DFT results

the [In(SO4)(H2O)5]⁺ cation in water (octahedral, singlet, ligand bound by 1 sulfuryl O; ligand, in any protonation state: sulfate) was studied in ωB97M-V/SMD//B3LYP-D4 with no outer waters, where its Wiberg bond order from In to the ligand's sulfuryl O equals 0.43, its lowest In–O(H2O) WBI equals 0.31 and its highest WBI among the In–H2O bonds equals 0.33.